Simulation summary

crystal & symmetry & system & theory & remark & result & measured \\
\hline
Rb2NaInI4 & P2/m & +1.5% biaxial strain in the (100) plane & DFT-LDA & - & computed minimum direct band gap 2.729 eV & - \\
trigonal CdMgSTe & P3m1 & +1% [0001] uniaxial strain & HSE06 hybrid DFT & - & computed minimum direct band gap 1.514 eV; strain energy per atom 0.541 meV atom⁻¹; σ$_{uniaxial}$ (tensile > 0) 0.601 GPa & - \\
rhombohedral Ca$_{4}$N$_{2}$HI & R$\bar{3}$m & - & HSE06 hybrid DFT & - & computed minimum direct band gap 3.257 eV & - \\
orthorhombic Al$_{3}$ScN$_{4}$ & Amm2 & - & MN15-L & - & computed minimum direct band gap 3.722 eV & - \\
cubic Cs$_{2}$GeF$_{6}$ & Fm$\bar{3}$m & - & r2SCAN meta-GGA & - & computed minimum direct band gap 7.269 eV & - \\
orthorhombic Ag$_{2}$SeO$_{4}$ & Fddd & - & GW (G₀W₀@r²SCAN) & - & computed minimum direct band gap 2.407 eV & - \\
orthorhombic InScYN$_{3}$ & Imm2 & (001)-plane biaxial strain: -1% & HSE06 hybrid DFT & - & computed minimum direct band gap 2.644 eV & - \\
rhombohedral SnCdPb$_{2}$Te$_{4}$ & R3m & - & TASK & - & computed minimum direct band gap 1.382 eV & - \\
tetragonal B$_{2}$NP & P$\bar{4}$m2 & +2% [001] uniaxial strain & DFT-LDA & - & computed minimum direct band gap 0.572 eV & - \\
trigonal ZnMg$_{5}$O$_{6}$ & P$\bar{3}$m1 & (0001) in-plane biaxial strain of +2.25%, no out-of-plane cell relaxation & DFT (PBEsol) & - & computed minimum direct band gap 3.182 eV & - \\
trigonal SnMgSe$_{2}$ & P3m1 & - & WC & - & computed minimum direct band gap 1.299 eV & - \\
trigonal Cd$_{3}$MgSeTe$_{3}$ & P3m1 & +1.5% [11$\bar{2}$0] uniaxial strain & HSE06 hybrid DFT & - & computed minimum direct band gap 1.369 eV; strain energy per atom 0.918 meV atom⁻¹; σ$_{uniaxial}$ (tensile > 0) 0.587 GPa & - \\
orthorhombic CdMg$_{3}$Se$_{4}$ & Cmmm & in the Mg$_{3}$ZnSe$_{4}$ lattice & mBJ & - & computed minimum direct band gap 1.923 eV & - \\
MgZn5O6 & P-3m1 & at 3 GPa & HSE06 hybrid DFT & - & computed minimum direct band gap 3.215 eV & - \\
AlGa2NAs2 & Imm2 & - & r2SCAN meta-GGA & doubtful: the gap is so narrow that the bands may be crossed or inverted & computed minimum direct band gap 0.017 eV & - \\
trigonal Sn$_{2}$HfO$_{6}$ & P$\bar{3}$1m & in the HfPt$_{2}$O$_{6}$ lattice & r2SCAN meta-GGA & - & computed minimum direct band gap 4.159 eV & - \\
barium monoferrite (Fe$_{2}$BaS$_{4}$) & I4/m & - & MS-PBEl & - & computed minimum direct band gap 1.512 eV & - \\
In2PAs & P3m1 & -1.2% biaxial strain in the (0001) plane & HSE06 hybrid DFT & - & computed minimum direct band gap 0.626 eV & - \\
orthorhombic ZnHgMg$_{2}$Te$_{4}$ & Pmm2 & - & WC & - & computed minimum direct band gap 0.892 eV & - \\
tetragonal Zn$_{2}$BeMgO$_{4}$ & I$\bar{4}$2m & - & r2SCAN meta-GGA & - & computed minimum direct band gap 2.764 eV & - \\
In2Al2As3P & R3m & - & r²SCANh & - & computed minimum direct band gap 1.680 eV & - \\
ZnTe & - & (111)-plane biaxial strain: +2.25% & DFT-LDA & - & computed minimum direct band gap 1.030 eV & unstrained ZnTe (F-43m): band gap = 2.26 eV (298 K) \\
rhombohedral Tl$_{3}$AsSe$_{3}$ & R3m & - & r2SCAN meta-GGA & - & computed minimum direct band gap 1.012 eV & band gap = 1.3 eV \\
hexagonal Be$_{2}$K$_{2}$PAs & P$\bar{6}$m2 & - & DD-RSH-CAM & - & computed minimum direct band gap 1.952 eV & - \\